First-principles data

DFT (PBEsol) predicts that cubic MgZrNi₂ intermetallic (Fm3̄m, cubic) has a D(E) averaged from about 0.2 eV below to about 0.2 eV above EF of 0.707 states/eV per atom and a Fermi velocity averaged over the Fermi surface of 4.599 10⁵ m/s.

DFT-LDA gives tetragonal LaScGa₂ intermetallic (P4/mmm, tetragonal) a D(E) averaged from about 0.2 eV below to about 0.2 eV above EF of 0.592 states/eV per atom and a Fermi velocity averaged over the Fermi surface of 3.674 10⁵ m/s.

r2SCAN meta-GGA gives orthorhombic Ba₂Pd₃ intermetallic (Immm, orthorhombic) (at the lattice parameters of Sr₂Pd₃) a D(E) averaged from about 0.2 eV below to about 0.2 eV above EF of 0.232 states/eV per atom.

r²SCAN+rVV10 predicts that monoclinic SbSnTe₃ (P2₁/m, monoclinic) has a D(E) averaged from about 0.2 eV below to about 0.2 eV above EF of 0.468 states/eV per atom.

DFT (PBEsol) gives monoclinic lanthanum scandium zirconium phosphide (La₂ScZrP₄) (P2/m, monoclinic) a D(E) averaged from about 0.2 eV below to about 0.2 eV above EF of 0.250 states/eV per atom, a polycrystalline shear modulus in the Voigt-Reuss-Hill approximation of 59.23 GPa, an isotropic Young's modulus in the Voigt–Reuss–Hill (VRH) scheme of 148.2 GPa, a VRH Poisson's ratio of 0.251, a longitudinal sound speed in the polycrystalline material of 5.905 km s⁻¹ and a polycrystalline transverse sound velocity of 3.405 km s⁻¹.

r2SCAN meta-GGA predicts that cubic TiV₄W intermetallic (F4̄3m, cubic) (biaxially strained by +2% in the (001) plane, cell otherwise fixed) has a D(E) averaged from about 0.2 eV below to about 0.2 eV above EF of 1.649 states/eV per atom, a strain energy of 14.44 meV per atom and an average in-plane stress (tensile positive) of 7.662 GPa.

OFR2 gives cubic NbNi₅ intermetallic (F4̄3m, cubic) a D(E) averaged from about 0.2 eV below to about 0.2 eV above EF of 0.752 states/eV per atom.

MS-PBEl predicts that MgSc2Pd3 (P4/mmm) (at 5 GPa) (remark: doubtful) has a D(E) averaged from about 0.2 eV below to about 0.2 eV above EF of 0.456 states/eV per atom.

r2SCAN meta-GGA predicts that Na2NiZnO4 (P2/m) (-1.2% uniaxial strain along [100]) has a D(E) averaged from about 0.2 eV below to about 0.2 eV above EF of 0.280 states/eV per atom, a strain energy of 0.970 meV per atom and a uniaxial tensile stress (negative in compression) of -2.505 GPa.

BLYP predicts that rock-salt CNb (Fm3̄m, cubic) (applied [110]–[001] shear of +1.8%) has a D(E) averaged from about 0.2 eV below to about 0.2 eV above EF of 0.398 states/eV per atom, a Fermi velocity averaged over the Fermi surface of 7.500 10⁵ m/s, a strain energy of 1.868 meV per atom and a shearing stress of 2.912 GPa.

HISS gives Zr2AgSi (P4/mmm) (on the lattice of Zr2AgAl) a D(E) averaged from about 0.2 eV below to about 0.2 eV above EF of 0.698 states/eV per atom and a Fermi velocity averaged over the Fermi surface of 4.040 10⁵ m/s.

BEEF-vdW predicts that cubic niobium germanide (Nb₇Ge) (Pm3̄, cubic) has a D(E) averaged from about 0.2 eV below to about 0.2 eV above EF of 0.884 states/eV per atom.

DFT-LDA predicts that Pd7Ga (Fm-3m) (on the lattice of Pd7Sn) has a D(E) averaged from about 0.2 eV below to about 0.2 eV above EF of 1.462 states/eV per atom.

r2SCAN meta-GGA gives HfZnBi (I4/mmm) a D(E) averaged from about 0.2 eV below to about 0.2 eV above EF of 0.430 states/eV per atom.

OFR2 predicts that hexagonal SrMg₃Cd₂ intermetallic (P6/mmm, hexagonal) has a D(E) averaged from about 0.2 eV below to about 0.2 eV above EF of 0.517 states/eV per atom.

DFT-LDA gives hexagonal molybdenum tantalum selenide (MoTaSe₄) (P6̄m2, hexagonal) a D(E) averaged from about 0.2 eV below to about 0.2 eV above EF of 0.455 states/eV per atom.